PBEsol run on orthorhombic Zn₅S₃SeTe (Imm2), (100) surface plane, 3.9 Å thick layer finished: surface energy = 0.3 J m-2
HSE06@PBE run on monoclinic ordered Hf₀.₆Zr₀.₄S₂ (C2/m), free-standing 2D crystal, layer count 1 finished: E_vac − E_CBM = 4.8 eV
PBE run on WC-type MoC finished: volume = 10 Å^3/atom
RPBE run on zinc-blende CdTe (F4̄3m), (110) surface plane, 7.0 Å thick layer finished: calculated minimum direct band gap = 1.554 eV; vs experiment: bulk CdTe (F-43m): band gap = 1.56 eV (0 K)
PBEsol run on trigonal NiFe₂ (P3̄m1), (101̄0) surface plane, 14.0 Å thick layer finished: calculated band gap = 0.0 eV
PBEsol run on rhombohedral AlGa₂In₂As₅ (R3m), (112̄0) surface plane, 6.2 Å thick layer finished: calculated minimum direct band gap = 0.564 eV
PBE run on Ta2NbGe4Si2 (C222), (001) surface, 6.7 Å film finished: work function = 4.3 eV
PBE+SOC run on cubic CdO (F4̄3m), (110) surface plane, 9.0 Å thick layer (remark: doubtful: it includes the strain energy of another functional's geometry) finished: surface energy = 0.9 J m-2; vs experiment: CdO (Fm-3m): mean surface energy = 0.5 J/m² (rough surface enthalpy from heat of dissolution of powder, heat of solution calorimetry)
PBE run on monoclinic Zr₄SrBa₃O₁₂ (Pm) finished: avg. distance from Sr to its 8 NNs = 2.855 Å, avg. distance from Ba to its 8 NNs = 2.911 Å
LDA run on monoclinic SnAg₃P₇ (P2₁/m), (010) surface plane, 16.5 Å thick layer finished: ionisation energy = 5.3 eV
PET-MAD-S 1.6+D3(BJ) (machine-learned potential) run on InTe (P-6m2), sheet, 1 layer finished: enthalpy of formation = -0.4 eV atom⁻¹
WC run on CoFe, thin (110)-oriented layer, approx. thickness 10 Å, Ti instead of the outermost Co (remark: doubtful) finished: total magnetic moment per atom = 1.4 μB per atom